Computed values

cubic Ta2MoGa (Fm-3m) was studied in PET-OMat-S (machine-learned potential), where its volume equals 16.8 Å³ per atom.
CsCl-type CsAu (Pm-3m) (+1.2% uniaxial strain along [001]) was studied in GGA-PBE, where its hole mass (harmonic mean over directions) equals 0.235 m_e, its energy relative to the unstrained cell equals 0.300 meV/atom and its uniaxial stress, positive in tension equals 0.192 GPa.
Within GW (G0W0 from PBE), cubic BaTiO3 (Pm-3m) (-2.4% uniaxial strain along [110], other dimensions held) is found to have a theoretical band gap of 2.98 eV. In experiments on unstrained BaTiO3 (Pm-3m), the band gap is 3.41 eV (thermal gap from high-temperature equilibrium conductivity (above 600 C), conductivity minimum vs PO2).
Within ADP (force field), hcp Cu (+1.2% biaxial strain in the (11-20) plane) is found to have an energy relative to the unstrained cell of 2.042 meV/atom and a mean in-plane stress, positive in tension of 2.321 GPa.
Within MACE-MPA-0 (machine-learned potential), HfSiC2 (P3m1) (P3m1 order with 38% unlike pairs) is found to have an energy relative to the P3m1 order with 25% unlike pairs of 52.52 meV/atom.
hexagonal WMoTe4 (P-6m2) was studied in rev-vdW-DF2, where its shear modulus (Hill average) equals 32.03 GPa, its Young's modulus (Hill average) equals 75.93 GPa, its elastic constant C11 equals 129.6 GPa, its elastic constant C12 equals 28.64 GPa and its elastic constant C13 equals 11.83 GPa.
Within Stillinger-Weber (force field), CdHg3Se4 (P-43m) (-1.5% biaxial strain in the (001) plane) is found to have an energy relative to the unstrained cell of 2.833 meV/atom and a mean in-plane stress, positive in tension of -1.091 GPa.
Within GGA-PBEsol, monoclinic PbCd3Se2Te2 (Cm) is found to have a theoretical smallest direct gap of 1.216 eV.
InGaO3 II (+1% biaxial strain in the (0001) plane) was studied in mBJ, where its electron effective mass equals 0.31 electron masses.
Within GGA-PBEsol, rhombohedral ScAlO3 (R3c) is found to have a lattice constant a of 5.067 Å, a lattice constant c of 13.17 Å, a density of 4.082 g/cm³, a mean distance to the nearest neighbour of 1.913 Å, a shortest distance from O to its first shell of neighbours of 1.878 Å and a longest distance from O to its first shell of neighbours of 2.189 Å. When ScAlO3 (perovskite, Pnma) is measured, the density is 4.28 g/cm³.
Hf2ZrTiN4 (Cm) (-0.8% biaxial strain in the (001) plane) was studied in GGA-PBE, where its volume equals 11.2 Å³ per atom.
Within GGA-PBEsol, monoclinic Sc4AlInN6 (C2/m) (+0.5% uniaxial strain along [010]) is found to have an energy relative to the unstrained cell of 0.273 meV/atom and a uniaxial stress, positive in tension of 1.777 GPa.
Within HSE03, tetragonal BiOBr (+1.5% uniaxial strain along [100], other dimensions held) is found to have a theoretical band gap of 2.77 eV. In the lab, unstrained BiOBr (P4/nmm) shows an optical gap of 2.64 eV (powder, indirect, diffuse reflectance Tauc plot).
Tm5Co2As (Amm2) was studied in GGA-PBE, where its formation energy equals -0.44 eV per atom.
NbWCN (P3m1) was studied in GGA-PBE (remark: doubtful: it includes the strain energy of another functional's geometry), where its formation energy equals -0.58 eV per atom.
Within MACE-MPA-0 (machine-learned potential), tetragonal HfZrO4 (P-4m2) (-0.8% uniaxial strain along [110]) is found to have a volume of 11.5 Å³ per atom.